Calculated properties

The (11-20) surface of MgZnO2 in P3m1 was studied in r2SCAN+rVV10, where its valence band maximum below the vacuum level equals 5.84 eV.

Within r2SCAN, a (001) slab of CuIn₃P₂Te₂ in P4̄m2, tetragonal is found to have a valence band maximum below the vacuum level of 5.66 eV.

Within r2SCAN, a (101̄1) slab of ZrGe₂O₆ in P3̄1m, trigonal is found to have a valence band maximum below the vacuum level of 7.39 eV.

A (31̄2̄1) slab of phenakite-type Li₂MoO₄ was studied in r2SCAN, where its valence band maximum below the vacuum level equals 7.26 eV.

A (101̄1) slab of palmierite-type Sr₃V₂O₈ was studied in r2SCAN, where its valence band maximum below the vacuum level equals 4.96 eV.

Within r2SCAN+rVV10, a (100) slab of HfTeSe₄ in P2/m, monoclinic is found to have a valence band maximum below the vacuum level of 5.76 eV.

Within r2SCAN+U, a (311̄) slab of Ca₂Mn₃O₈ in C2/m, monoclinic is found to have a valence band maximum below the vacuum level of 5.88 eV.

A (0001) slab of Li₂ReBr₆ in R3̄, rhombohedral was studied in r2SCAN+rVV10, where its valence band maximum below the vacuum level equals 6.76 eV.